Simulation summary

| crystal | system | method | remark | lowest unoccupied level of the slab (after the step, with any gaseous product gone, relative to vacuum) [eV] |
|---|---|---|---|---|
| Si(111) with a monolayer of H (one on each outermost Si atom) | etch step (*Si)SiF3 + HF(g) + H2O(g) → *SiH + H2O(g) + SiF4(g) (HF breaking the last Si-Si back bond, with H2O as the proton's relay), simulation cell of 1.15 nm² | HSE06-D3(BJ)//r2SCAN+rVV10 | its k-points omit Γ, so the gap may be too wide | -3.42 |
| Ge(110) with a monolayer of H (one on each outermost Ge atom) | etch step (*Ge)(*GeH)2GeH + HF(g) + H2O(g) → (*Ge)(*GeH)GeHF + *GeH2 + H2O(g) (HF breaking the Ge-Ge chain bond, with H2O as the proton's relay), simulation cell of 1.36 nm² | HSE06-D3(BJ)//r2SCAN+rVV10 | its k-points omit Γ, so the gap may be too wide | -2.87 |
| SiO$_2$ (amorphous, OH surface density 4.1/nm²) | etch step (*O)Si(OH)3 + HCOOH(g) → *OH + Si(OCHO)(OH)3(g) (HCOOH breaking the last Si-O back bond; once the site has reacted with 2 H2O), four-coordinate Si site, Si-O = 1.61/1.61/1.63/1.65 Å in the initial state, 1.63 Å bond dissociates, 1.45 nm² periodic cell | HSE06-D3(BJ)//r2SCAN+rVV10 | one patch of a glass that a learned potential made; one site of one small amorphous model; the surface is metastable, as it has a lower form | -1.41 |
| H-terminated Si(001)-(2×1) | reaction SiH3CH3(g) + H* → SiH2CH3* + H2(g) (exchange with a surface group; the two bonds swap partners) at a surface Ge atom next to Si, in-plane supercell area of 2.36 nm² | r2SCAN+rVV10 | its k-points omit Γ, so the gap may be too wide | -3.29 |